AlGa$_2$Y$_6$ (10$\bar{1}$0) (#189), film thickness 6.7 Å by HSE12s → vacuum work function 2.91 eV
GaMnMg$_2$N$_4$ (110) (#31), film thickness 8.5 Å by WC → maximum local spin moment 1.667 μ_B
CV$_2$ (#164), Zr$_{\mathrm{V}}$ center, 1 of 18 replaced by DFT-r2SCAN → average DOS within approximately ±0.4 eV of the Fermi level 0.575 states/eV per atom
Y$_2$CaAs$_2$ (101) (#127), film thickness 10.5 Å by DFT-r2SCAN → electron affinity χ 3.05 eV
CsC$_2$N$_5$ (#15), Al$_{\mathrm{C}}$ center (2-fold site), 1 of 8 replaced by DFT-PBEsol (remark: doubtful: the cell isn't fully relaxed) → ΔE$_{sub}$ 2.43 eV
AuInSn2 (R3m), (11-20) surface, 6.5 Å film by DFT-PBEsol → surface energy γ 0.44 J m-2
CdCu$_2$GeSSe$_3$ (010) (#8), film thickness 4.0 Å by DFT-PBEsol → IP 5.59 eV
MgMn2F6 (R-3), (0001) surface, 5.1 Å film by DFT-HSE06 → maximum local spin moment 4.486 μ_B
cobaltous chromate (CoCrO$_4$) (#15) by r²SCAN+rVV10 → maximum local spin moment 2.579 μ_B
ZnSrSbF (#129) by HISS → theoretical max. energy gap near E$_F$ 0.741 eV, theoretical energy gap between occupied and unoccupied states 0.741 eV
Sr2AgGa (P4/mmm), (110) surface, 5.4 Å film by DFT-PBEsol → surface energy γ 0.52 J m-2
Ta4Ni5Sn5 (I-4), neutral Ar interstitial, 28-atom cell by r²SCAN+rVV10+SOC → theoretical max. energy gap near E$_F$ 0.422 eV, theoretical energy gap between occupied and unoccupied states 0.422 eV